DFT results

| compound | symmetry | method | net magnetic moment μ [Bohr magnetons per atom] |
|---|---|---|---|
| Rb₅NaAl₃O₁₂B₃ | No. 174 | DFT (r2SCAN) | 0.0 |
| BiP₉ | No. 11 | DFT (r2SCAN) | 0.0 |